Relaxed structures from a DFT study of Ca on B's site at the coherent twin boundary on (111) in BAs (F-43m); a rotation twin

They can include metastable forms, forms that only their symmetry keeps from distorting, and reference structures, such as a clean host or a free molecule. Many lattices were held, and may come from another functional. Learned potentials proposed many of the starting structures, and made any amorphous part.

A periodic cell with the fault and a point defect at one site (144 As, 143 B and 1 Ca atoms, charge -1), relaxed in r2SCAN:
288
Lattice="10.1538 -5.8623 0 0 11.7246 0 0 0 33.2042" pbc="T T T"
As 10.147 -5.859 2.042
As 5.068 -2.926 2.038
As 8.455 -2.926 2.039
As 3.377 0.004 2.043
As 6.761 0.004 2.042
As 10.146 0.002 2.039
As 1.685 2.935 2.042
As 5.069 2.934 2.043
As 8.452 2.935 2.038
As 3.377 5.865 2.042
As 6.761 5.867 2.04
As 1.684 8.797 2.04
B 6.76 -3.9 2.721
B 10.146 -3.903 2.729
B 5.068 -0.973 2.73
B 8.453 -0.973 2.729
B 3.376 1.958 2.731
B 6.761 1.958 2.73
B 10.142 1.957 2.721
B 1.684 4.889 2.729
B 5.069 4.889 2.73
B 8.453 4.89 2.726
B 3.376 7.821 2.726
B 1.684 10.751 2.73
As 6.755 -3.895 4.784
As 10.139 -3.901 4.798
As 5.064 -0.969 4.8
As 8.448 -0.97 4.798
As 3.371 1.961 4.8
As 6.755 1.96 4.799
As 10.135 1.959 4.784
As 1.678 4.893 4.798
As 5.065 4.893 4.798
As 8.447 4.893 4.793
As 3.37 7.824 4.793
As 1.679 10.752 4.798
B 8.439 -4.873 5.473
B 6.756 -1.946 5.487
B 10.139 -1.946 5.487
B 1.678 0.983 5.487
B 5.063 0.984 5.488
B 8.447 0.983 5.487
B 3.371 3.917 5.487
B 6.757 3.916 5.486
B 10.137 3.907 5.472
B 1.67 6.852 5.472
B 5.069 6.853 5.472
B 3.372 9.776 5.486
As 10.128 3.906 7.534
As 1.664 6.862 7.534
As 5.065 6.862 7.534
As 8.428 6.852 7.535
As 3.369 -1.945 7.554
As 6.754 -1.94 7.558
As 10.137 -1.945 7.556
As 1.667 0.979 7.554
As 5.06 0.986 7.557
As 8.441 0.983 7.558
As 3.37 3.928 7.554
As 6.753 3.916 7.554
B 5.065 -2.916 8.247
B 8.443 -2.922 8.246
B 3.369 0.005 8.245
B 10.137 0.011 8.246
B 1.674 2.941 8.24
B 5.065 2.942 8.245
B 8.442 2.934 8.247
B 3.365 5.913 8.193
B 6.744 5.872 8.24
B 10.099 5.854 8.193
B 1.671 8.81 8.24
B 6.752 0.01 8.257
As 5.068 -2.913 10.345
As 8.442 -2.92 10.343
As 3.372 0.005 10.337
As 10.134 0.012 10.343
As 1.685 2.935 10.333
As 5.066 2.939 10.337
As 8.441 2.93 10.345
As 10.092 5.847 10.259
As 3.367 5.924 10.259
As 6.745 5.875 10.338
As 1.669 8.809 10.338
As 6.733 0.021 10.357
B 1.62 0.93 10.915
B 3.389 3.994 10.915
B 6.756 -1.933 11.05
B 10.146 -1.95 11.023
B 8.436 0.977 11.049
B 6.755 3.919 11.04
B 10.126 3.908 11.034
B 8.435 6.847 11.026
B 1.673 6.858 11.026
B 5.063 6.863 11.034
B 3.368 9.777 11.04
B 5.046 0.994 11.09
As 1.399 0.676 12.888
As 3.499 4.313 12.888
As 3.387 -1.952 13.119
As 6.762 -1.92 13.128
As 8.428 0.966 13.128
As 10.103 3.847 13.124
As 0.01 3.903 13.092
As 6.769 3.905 13.118
As 8.397 6.844 13.111
As 1.656 6.894 13.11
As 5.105 6.914 13.124
As 4.938 1.058 13.181
B 10.09 -3.978 13.754
B 6.76 -3.85 13.808
B 8.467 -0.979 13.809
B 5.069 -0.926 13.806
B 6.721 1.936 13.806
B 10.099 1.933 13.808
B 8.451 4.883 13.807
B 1.721 4.975 13.753
B 5.155 4.993 13.798
B 3.381 7.827 13.807
B 1.638 10.626 13.798
Ca 2.515 2.456 14.204
As 6.793 -3.914 15.89
As 5.098 -0.994 15.895
As 8.484 -0.989 15.886
As 0.029 1.917 15.891
As 6.795 1.945 15.895
As 1.739 4.88 15.891
As 5.103 4.877 15.89
As 8.476 4.868 15.888
As 0.017 7.8 15.889
As 3.408 7.814 15.888
As 1.713 10.729 15.89
As 3.526 1.873 16.4
B 5.105 -2.942 16.592
B 8.493 -2.94 16.582
B 6.789 -0.011 16.589
B 8.485 2.913 16.592
B 0.024 5.84 16.581
B 3.421 5.86 16.588
B 6.793 5.854 16.589
B 1.712 8.778 16.589
B 0.02 11.695 16.589
B 3.419 -0.107 16.705
B 1.734 2.907 16.701
B 5.187 2.955 16.705
As 8.49 -2.942 18.666
As 3.409 -0.081 18.743
As 6.794 -0.014 18.665
As 1.696 2.93 18.727
As 8.49 2.922 18.673
As 5.16 2.952 18.743
As 0.024 5.844 18.666
As 3.412 5.851 18.667
As 6.8 5.852 18.672
As 1.717 8.773 18.672
As 5.099 8.774 18.673
As 0.024 11.707 18.667
B 8.488 -4.895 19.358
B 6.793 -1.969 19.356
B 1.715 0.95 19.375
B 5.107 0.96 19.374
B 8.486 0.965 19.356
B 0.008 3.904 19.396
B 3.419 3.903 19.375
B 6.831 3.917 19.42
B 1.715 6.821 19.358
B 5.106 6.824 19.362
B 3.408 9.713 19.42
B 0.028 9.754 19.362
As 8.486 -4.896 21.433
As 6.791 -1.967 21.431
As 1.711 0.96 21.442
As 5.103 0.962 21.44
As 8.484 0.965 21.431
As 3.409 3.901 21.442
As 1.713 6.824 21.433
As 5.099 6.825 21.436
As 0.024 9.759 21.436
As 0.01 3.902 21.453
As 6.813 3.908 21.467
As 3.406 9.733 21.467
B 6.791 -3.92 22.123
B 5.099 -0.994 22.131
B 8.475 -0.985 22.135
B 0.019 1.943 22.13
B 3.406 1.942 22.124
B 6.795 1.944 22.13
B 1.711 4.874 22.13
B 5.104 4.875 22.134
B 8.496 4.881 22.145
B 0.021 7.804 22.123
B 3.405 7.788 22.145
B 1.714 10.729 22.134
As 6.786 -3.917 24.193
As 5.095 -0.988 24.197
As 8.473 -0.984 24.199
As 0.016 1.944 24.197
As 3.401 1.945 24.193
As 6.788 1.944 24.197
As 1.708 4.876 24.197
As 5.094 4.877 24.199
As 8.486 4.881 24.205
As 0.016 7.807 24.193
As 3.401 7.797 24.204
As 1.708 10.737 24.199
B 8.476 -2.94 24.886
B 0.019 -0.007 24.895
B 3.401 -0.01 24.885
B 6.783 -0.008 24.891
B 1.707 2.922 24.885
B 5.094 2.922 24.885
B 8.479 2.924 24.887
B 3.4 5.848 24.895
B 0.014 5.854 24.886
B 6.787 5.854 24.887
B 1.708 8.782 24.887
B 5.092 8.782 24.887
As 8.471 -2.937 26.976
As 0.012 -0.005 26.98
As 3.395 -0.006 26.975
As 6.778 -0.006 26.978
As 1.702 2.925 26.975
As 5.087 2.925 26.975
As 8.472 2.925 26.976
As 0.009 5.856 26.976
As 3.394 5.854 26.98
As 6.779 5.857 26.977
As 1.701 8.786 26.977
As 5.087 8.786 26.976
B 6.778 -3.913 27.671
B 1.703 -0.983 27.671
B 5.085 -0.983 27.67
B 8.47 -0.983 27.67
B 0.009 1.95 27.671
B 3.394 1.948 27.669
B 6.778 1.949 27.671
B 1.7 4.879 27.671
B 5.087 4.879 27.671
B 8.471 4.88 27.671
B 0.009 7.811 27.671
B 3.393 7.81 27.67
As 6.773 -3.911 29.735
As 1.696 -0.98 29.734
As 5.08 -0.98 29.734
As 8.465 -0.98 29.734
As 0.004 1.952 29.735
As 3.388 1.951 29.733
As 6.773 1.951 29.734
As 1.695 4.882 29.735
As 5.081 4.882 29.735
As 8.465 4.882 29.734
As 0.004 7.813 29.735
As 3.388 7.814 29.734
B 8.465 -4.888 30.422
B 3.387 -1.956 30.422
B 6.772 -1.956 30.422
B 1.695 0.975 30.422
B 5.08 0.975 30.422
B 8.464 0.974 30.422
B 0.003 3.906 30.422
B 3.387 3.905 30.422
B 6.772 3.906 30.422
B 1.695 6.837 30.422
B 5.08 6.837 30.422
B 0.003 9.768 30.422
As 8.46 -4.885 32.49
As 3.382 -1.953 32.489
As 6.767 -1.953 32.489
As 10.152 -1.954 32.488
As 1.691 0.978 32.49
As 5.075 0.977 32.49
As 8.459 0.977 32.489
As 3.383 3.908 32.49
As 6.767 3.909 32.489
As 10.151 3.909 32.489
As 1.69 6.839 32.49
As 5.075 6.84 32.489
B 10.152 -5.861 33.178
B 5.073 -2.929 33.175
B 8.46 -2.929 33.176
B 3.382 0.001 33.178
B 6.766 0.001 33.178
B 10.151 0 33.176
B 1.69 2.932 33.178
B 5.074 2.932 33.178
B 8.458 2.932 33.175
B 3.382 5.863 33.178
B 6.766 5.864 33.177
B 1.689 8.795 33.176

A periodic cell with the fault and a point defect at one site (144 As, 143 B and 1 Ca atoms, charge -1), relaxed in r2SCAN:
288
Lattice="10.1538 -5.8623 0 0 11.7246 0 0 0 33.2042" pbc="T T T"
B 10.142 5.855 -0.003
Ca 3.386 1.954 1.67
As 3.384 -0.49 2.031
As 1.269 3.174 2.032
As 5.503 3.176 2.03
As 8.384 -2.92 2.069
As 0.002 0 2.071
As 6.767 0 2.07
As 10.105 0.061 2.069
As 8.54 2.941 2.069
As 3.384 5.859 2.07
As 6.818 5.923 2.069
As 1.663 8.719 2.069
As 5.106 8.719 2.069
B 6.77 -3.909 2.756
B 10.016 -3.905 2.768
B 5.142 -1.099 2.768
B 8.452 -0.973 2.752
B 6.907 1.958 2.768
B 8.471 4.889 2.752
B 1.62 5.001 2.768
B 5.15 5.002 2.768
B 0.001 7.815 2.756
B 3.385 7.805 2.752
B 1.627 10.625 2.768
As 3.385 1.953 4.665
As 6.769 -3.909 4.829
As 10.147 -3.911 4.829
As 5.082 -0.983 4.829
As 8.456 -0.975 4.828
As 6.776 1.952 4.829
As 1.691 4.891 4.829
As 5.079 4.891 4.829
As 8.467 4.887 4.828
As 0 7.816 4.829
As 3.385 7.81 4.828
As 1.688 10.742 4.83
B 8.461 -4.884 5.522
B 6.769 -1.957 5.522
B 10.15 -1.952 5.51
B 1.723 0.994 5.481
B 5.047 0.994 5.481
B 8.463 0.978 5.522
B 3.385 3.873 5.481
B 6.774 3.91 5.509
B 1.69 6.839 5.522
B 5.08 6.839 5.522
B 0.001 9.768 5.523
B 3.385 9.765 5.51
As 3.385 -1.954 7.581
As 6.772 -1.955 7.589
As 1.692 0.976 7.557
As 5.077 0.976 7.557
As 8.462 0.974 7.589
As 0.001 3.907 7.581
As 3.385 3.907 7.557
As 6.768 3.907 7.581
As 10.152 3.907 7.59
As 1.694 6.84 7.589
As 5.076 6.84 7.589
As 8.461 6.837 7.589
B 5.077 -2.931 8.278
B 8.463 -2.932 8.278
B 0.004 0.002 8.275
B 3.385 0.004 8.262
B 6.765 0.002 8.275
B 1.697 2.928 8.262
B 5.073 2.928 8.262
B 8.46 2.93 8.278
B 0.001 5.861 8.278
B 3.385 5.857 8.275
B 6.769 5.861 8.278
B 1.693 8.794 8.279
As 5.077 -2.931 10.37
As 8.462 -2.932 10.37
As 0 0 10.367
As 3.385 0.001 10.359
As 6.768 0 10.367
As 1.693 2.93 10.359
As 5.076 2.93 10.359
As 8.461 2.931 10.37
As 0 5.862 10.37
As 3.385 5.861 10.367
As 6.769 5.861 10.37
As 1.693 8.794 10.37
B 8.462 -4.886 11.066
B 3.385 -1.952 11.064
B 6.769 -1.954 11.066
B 1.693 0.977 11.061
B 5.075 0.977 11.061
B 8.461 0.976 11.066
B 0.002 3.907 11.064
B 3.384 3.906 11.061
B 6.767 3.906 11.064
B 1.693 6.839 11.066
B 5.076 6.839 11.066
B 0 9.771 11.066
As 8.461 -4.885 13.133
As 3.384 -1.953 13.132
As 6.769 -1.954 13.133
As 1.692 0.977 13.129
As 5.076 0.977 13.13
As 8.461 0.977 13.133
As 0.001 3.908 13.132
As 3.384 3.908 13.13
As 6.768 3.908 13.132
As 1.692 6.84 13.133
As 5.076 6.84 13.133
As -0.001 9.771 13.133
B 6.769 -3.908 13.824
B 1.692 -0.976 13.824
B 5.076 -0.976 13.824
B 8.462 -0.977 13.824
B 0 1.954 13.823
B 3.384 1.954 13.823
B 6.768 1.954 13.824
B 1.692 4.885 13.823
B 5.076 4.885 13.824
B 8.46 4.885 13.824
B -0.001 7.817 13.824
B 3.384 7.817 13.824
As 6.769 -3.908 15.895
As 1.692 -0.976 15.895
As 5.077 -0.976 15.895
As 8.462 -0.977 15.895
As 0 1.954 15.894
As 3.384 1.954 15.894
As 6.769 1.954 15.895
As 1.692 4.886 15.894
As 5.076 4.886 15.895
As 8.461 4.885 15.895
As 0 7.817 15.895
As 3.384 7.817 15.895
B 5.077 -2.931 16.587
B 8.461 -2.931 16.587
B -0.001 0 16.587
B 3.384 0 16.586
B 6.769 0 16.587
B 1.692 2.931 16.586
B 5.076 2.931 16.586
B 8.461 2.931 16.587
B 0 5.863 16.587
B 3.384 5.863 16.587
B 6.769 5.863 16.587
B 1.692 8.794 16.587
As 5.077 -2.931 18.658
As 8.461 -2.931 18.658
As 0 0 18.658
As 3.385 0 18.657
As 6.769 0 18.658
As 1.692 2.931 18.657
As 5.077 2.931 18.657
As 8.461 2.931 18.658
As 0 5.863 18.658
As 3.385 5.863 18.658
As 6.769 5.863 18.658
As 1.692 8.794 18.658
B 8.461 -4.885 19.35
B 3.384 -1.954 19.349
B 6.769 -1.954 19.35
B 1.692 0.977 19.349
B 5.076 0.977 19.35
B 8.461 0.977 19.35
B 0 3.908 19.349
B 3.384 3.908 19.349
B 6.769 3.908 19.349
B 1.692 6.84 19.35
B 5.077 6.84 19.35
B 0 9.771 19.35
As 8.462 -4.885 21.421
As 3.384 -1.954 21.42
As 6.769 -1.954 21.421
As 1.692 0.977 21.421
As 5.076 0.977 21.421
As 8.461 0.977 21.421
As -0.001 3.909 21.42
As 3.384 3.908 21.421
As 6.769 3.909 21.42
As 1.692 6.839 21.421
As 5.077 6.839 21.421
As 0 9.771 21.421
B 6.769 -3.908 22.112
B 1.693 -0.977 22.111
B 5.076 -0.977 22.111
B 8.461 -0.977 22.112
B 0 1.955 22.111
B 3.384 1.954 22.113
B 6.768 1.955 22.111
B 1.691 4.885 22.111
B 5.077 4.885 22.111
B 8.461 4.885 22.112
B 0 7.817 22.112
B 3.384 7.817 22.112
As 6.769 -3.908 24.183
As 1.693 -0.977 24.181
As 5.076 -0.977 24.181
As 8.461 -0.977 24.183
As 0.001 1.955 24.181
As 3.385 1.954 24.183
As 6.768 1.955 24.181
As 1.692 4.884 24.181
As 5.077 4.884 24.181
As 8.462 4.886 24.183
As 0 7.817 24.183
As 3.385 7.816 24.183
B 5.077 -2.93 24.874
B 8.462 -2.932 24.875
B 0.002 0.002 24.87
B 3.384 0.001 24.876
B 6.767 0.001 24.87
B 1.693 2.931 24.876
B 5.076 2.931 24.876
B 8.461 2.93 24.874
B 0.001 5.862 24.874
B 3.384 5.86 24.87
B 6.768 5.862 24.874
B 1.692 8.794 24.875
As 5.077 -2.932 26.968
As 8.461 -2.931 26.968
As 0.005 0.003 26.96
As 3.385 0.001 26.971
As 6.765 0.003 26.96
As 1.693 2.931 26.971
As 5.076 2.931 26.971
As 8.462 2.932 26.968
As -0.001 5.862 26.968
As 3.385 5.857 26.96
As 6.77 5.862 26.968
As 1.693 8.793 26.968
B 6.769 -3.908 27.664
B 1.693 -0.975 27.664
B 5.077 -0.975 27.664
B 8.453 -0.972 27.652
B 0.002 1.953 27.664
B 3.385 1.954 27.672
B 6.767 1.953 27.664
B 1.694 4.884 27.664
B 5.075 4.884 27.664
B 8.47 4.89 27.652
B 0 7.816 27.664
B 3.385 7.807 27.652
As 6.769 -3.909 29.734
As 1.696 -0.98 29.735
As 5.073 -0.98 29.735
As 8.448 -0.969 29.714
As 0 1.959 29.735
As 3.385 1.954 29.748
As 6.77 1.959 29.735
As 1.688 4.883 29.735
As 5.081 4.883 29.735
As 8.476 4.893 29.714
As 0 7.816 29.734
As 3.385 7.8 29.714
B 8.465 -4.883 30.422
B 6.766 -1.953 30.422
B 10.129 -1.94 30.396
B 1.696 0.979 30.439
B 5.074 0.979 30.439
B 8.458 0.979 30.422
B 3.385 3.904 30.439
B 6.795 3.923 30.395
B 1.692 6.835 30.422
B 5.077 6.835 30.422
B 3.385 9.741 30.395
B 0.004 9.772 30.422
As 8.462 -4.879 32.497
As 6.762 -1.958 32.496
As 10.112 -1.931 32.457
As 1.676 0.967 32.524
As 5.093 0.967 32.524
As 8.461 0.984 32.497
As 3.384 3.926 32.524
As 6.811 3.932 32.457
As 1.687 6.834 32.497
As 5.083 6.834 32.497
As 3.384 9.722 32.457
As 0.006 9.767 32.497
B 8.446 -2.928 33.19
B 3.384 -0.115 33.182
B 6.781 -0.008 33.201
B 10.143 0.011 33.19
B 8.477 2.934 33.19
B 1.594 2.987 33.182
B 5.176 2.988 33.181
B 3.385 5.875 33.201
B 6.78 5.873 33.19
B 1.688 8.777 33.19
B 5.081 8.777 33.19

A periodic cell with the fault and a point defect at one site (144 As, 143 B and 1 Ca atoms, charge -1), relaxed in r2SCAN:
288
Lattice="10.1538 -5.8623 0 0 11.7246 0 0 0 33.2042" pbc="T T T"
B 1.721 2.914 0.011
As 3.271 -0.418 1.807
As 5.381 3.237 1.807
As 0 0.003 2.046
As 6.761 0.004 2.019
As 8.526 2.927 2.037
As 3.38 5.859 2.047
As 6.819 5.923 2.05
As 1.663 8.718 2.05
As 5.112 8.738 2.037
As 8.494 -2.922 2.053
As 1.828 2.851 2.102
As 0.007 5.828 2.053
B 6.824 -3.888 2.735
B 5.05 -1.068 2.681
B 8.458 -0.976 2.736
B 0.047 1.972 2.733
B 6.833 2.021 2.681
B 1.699 4.834 2.733
B 8.471 4.887 2.734
B 5.13 5.007 2.726
B 0.008 7.758 2.734
B 3.387 7.805 2.734
B 1.612 10.639 2.726
Ca 4.251 1.453 3.111
As 6.751 -3.891 4.816
As 10.127 -3.899 4.823
As 5.028 -0.969 4.818
As 8.438 -0.965 4.813
As 6.737 1.991 4.818
As 10.129 1.96 4.816
As 1.67 4.901 4.823
As 5.053 4.903 4.818
As 8.445 4.903 4.815
As 3.36 7.82 4.815
As 1.664 10.757 4.818
As 3.241 2.036 5.305
B 8.437 -4.867 5.519
B 6.744 -1.931 5.507
B 10.132 -1.942 5.516
B 8.428 0.986 5.507
B 6.747 3.938 5.516
B 10.128 3.917 5.515
B 1.663 6.85 5.519
B 5.056 6.856 5.515
B 3.347 9.773 5.516
B 1.584 0.956 5.63
B 5.028 1.004 5.623
B 3.348 4.011 5.63
As 6.744 -1.934 7.591
As 10.127 -1.94 7.592
As 5.071 0.98 7.649
As 8.431 0.988 7.591
As 6.743 3.926 7.594
As 10.122 3.919 7.597
As 8.432 6.849 7.598
As 1.668 6.859 7.598
As 5.05 6.86 7.597
As 3.355 9.783 7.594
As 1.609 0.958 7.665
As 3.359 3.989 7.665
B 5.055 -2.913 8.284
B 8.434 -2.919 8.282
B 3.348 0.007 8.301
B 6.76 0.005 8.321
B 10.129 0.016 8.282
B 1.661 2.948 8.301
B 8.434 2.94 8.284
B 5.052 2.958 8.301
B 3.36 5.92 8.346
B 6.74 5.881 8.288
B 10.091 5.854 8.345
B 1.66 8.809 8.288
As 5.058 -2.916 10.381
As 8.44 -2.921 10.38
As 3.361 0.009 10.39
As 6.758 0.006 10.399
As 10.134 0.014 10.38
As 1.667 2.946 10.39
As 5.057 2.947 10.391
As 8.438 2.94 10.381
As 3.363 5.898 10.413
As 6.744 5.876 10.384
As 10.112 5.863 10.413
As 1.668 8.809 10.384
B 6.751 -1.946 11.085
B 10.13 -1.941 11.079
B 1.664 0.986 11.083
B 5.058 0.988 11.081
B 8.445 0.988 11.085
B 3.363 3.927 11.083
B 6.75 3.921 11.081
B 10.128 3.912 11.091
B 1.665 6.859 11.091
B 5.061 6.86 11.092
B 8.431 6.853 11.091
B 3.363 9.78 11.081
As 6.754 -1.947 13.149
As 10.136 -1.943 13.144
As 1.675 0.986 13.146
As 5.061 0.987 13.146
As 8.448 0.988 13.149
As 3.368 3.919 13.147
As 6.754 3.919 13.145
As 3.368 9.779 13.145
As 8.44 -4.873 13.152
As 10.136 3.913 13.152
As 1.671 6.852 13.152
As 5.065 6.853 13.153
B 6.753 -3.897 13.846
B 10.137 -3.898 13.835
B 5.061 -0.969 13.834
B 8.446 -0.968 13.836
B 3.369 1.963 13.834
B 6.754 1.964 13.834
B 10.137 1.963 13.846
B 1.675 4.895 13.835
B 5.062 4.895 13.835
B 8.445 4.895 13.837
B 3.369 7.826 13.837
B 1.676 10.755 13.835
As 6.759 -3.9 15.909
As 10.143 -3.901 15.902
As 1.682 -0.97 15.902
As 5.066 -0.97 15.902
As 8.451 -0.97 15.903
As 3.374 1.961 15.902
As 6.759 1.961 15.902
As 10.142 1.961 15.909
As 1.681 4.892 15.903
As 5.067 4.892 15.902
As 8.451 4.892 15.904
As 3.374 7.823 15.904
B 10.144 -5.856 16.591
B 5.066 -2.924 16.593
B 8.452 -2.924 16.593
B 3.375 0.006 16.59
B 6.759 0.006 16.59
B 10.144 0.006 16.593
B 1.683 2.937 16.591
B 5.067 2.937 16.591
B 8.451 2.938 16.593
B 3.375 5.868 16.591
B 6.759 5.868 16.593
B 1.683 8.8 16.593
As 10.15 -5.859 18.659
As 5.072 -2.927 18.66
As 8.458 -2.927 18.66
As 3.381 0.003 18.658
As 6.765 0.003 18.658
As 10.15 0.003 18.66
As 1.689 2.934 18.658
As 5.073 2.934 18.658
As 8.457 2.935 18.66
As 3.38 5.865 18.659
As 6.765 5.865 18.66
As 1.688 8.797 18.66
B 8.458 -4.882 19.347
B 3.381 -1.951 19.348
B 6.766 -1.951 19.347
B 10.151 -1.952 19.347
B 1.689 0.98 19.347
B 5.074 0.979 19.346
B 8.458 0.98 19.347
B 3.382 3.911 19.347
B 6.766 3.911 19.348
B 10.15 3.911 19.348
B 1.689 6.842 19.347
B 5.073 6.842 19.348
As 8.463 -4.886 21.414
As 3.387 -1.954 21.414
As 6.771 -1.954 21.415
As 1.694 0.977 21.414
As 5.079 0.976 21.414
As 8.463 0.976 21.415
As 0.002 3.908 21.413
As 3.386 3.907 21.414
As 6.771 3.907 21.414
As 1.694 6.839 21.415
As 5.079 6.839 21.415
As 0.002 9.77 21.415
B 6.772 -3.909 22.102
B 1.696 -0.978 22.102
B 5.08 -0.978 22.103
B 8.465 -0.979 22.102
B 0.003 1.954 22.101
B 3.388 1.953 22.102
B 6.772 1.953 22.103
B 1.694 4.884 22.101
B 5.08 4.883 22.102
B 8.464 4.884 22.102
B 0.002 7.815 22.102
B 3.387 7.815 22.102
As 6.777 -3.912 24.168
As 1.701 -0.981 24.167
As 5.084 -0.981 24.169
As 8.469 -0.981 24.169
As 3.392 1.95 24.169
As 6.777 1.95 24.169
As 0.007 1.952 24.166
As 1.698 4.88 24.167
As 5.085 4.88 24.167
As 8.47 4.882 24.168
As 0.007 7.812 24.168
As 3.391 7.811 24.168
B 5.085 -2.937 24.857
B 8.469 -2.935 24.859
B 0.011 -0.002 24.85
B 3.394 -0.005 24.859
B 6.778 -0.005 24.857
B 1.7 2.926 24.858
B 5.085 2.926 24.859
B 8.47 2.927 24.857
B 0.008 5.858 24.859
B 3.392 5.853 24.85
B 6.777 5.859 24.857
B 1.699 8.788 24.857
As 8.474 -2.938 26.949
As 0.02 -0.003 26.935
As 3.399 -0.008 26.95
As 6.784 -0.009 26.946
As 1.704 2.924 26.949
As 5.09 2.922 26.95
As 8.477 2.926 26.946
As 3.396 5.846 26.935
As 0.012 5.854 26.949
As 6.784 5.856 26.946
As 1.705 8.783 26.946
As 5.089 8.782 26.946
B 6.783 -3.916 27.643
B 1.706 -0.986 27.636
B 5.094 -0.987 27.639
B 8.475 -0.985 27.645
B 0.013 1.948 27.64
B 3.398 1.946 27.645
B 6.786 1.944 27.639
B 1.704 4.877 27.64
B 5.091 4.878 27.637
B 8.489 4.886 27.623
B 0.013 7.808 27.643
B 3.397 7.792 27.623
As 6.786 -3.919 29.712
As 5.095 -0.994 29.703
As 8.48 -0.989 29.714
As 0.017 1.947 29.707
As 3.398 1.945 29.713
As 6.792 1.946 29.703
As 1.706 4.873 29.707
As 5.1 4.874 29.701
As 8.5 4.888 29.68
As 0.017 7.806 29.712
As 3.4 7.78 29.68
As 1.713 10.732 29.701
B 6.825 3.918 30.341
B 3.403 9.717 30.341
B 8.483 -4.891 30.397
B 6.787 -1.965 30.401
B 1.703 0.965 30.397
B 5.096 0.965 30.393
B 8.479 0.966 30.401
B 0.018 3.897 30.407
B 3.4 3.904 30.397
B 1.707 6.823 30.397
B 5.095 6.823 30.394
B 0.022 9.762 30.394
As 6.829 3.922 32.389
As 3.401 9.71 32.39
As 8.482 -4.887 32.475
As 6.789 -1.967 32.476
As 1.703 0.969 32.467
As 5.086 0.971 32.463
As 8.481 0.965 32.476
As 0.035 3.886 32.486
As 3.396 3.902 32.468
As 1.703 6.82 32.475
As 5.095 6.823 32.471
As 0.022 9.761 32.471
B 3.381 -0.085 33.036
B 5.148 2.976 33.037
B 8.487 -2.933 33.175
B 6.777 -0.006 33.151
B 8.486 2.924 33.153
B 0.014 5.84 33.175
B 3.4 5.853 33.169
B 6.795 5.861 33.159
B 1.705 8.77 33.159
B 5.095 8.774 33.153
B 0.015 11.714 33.169
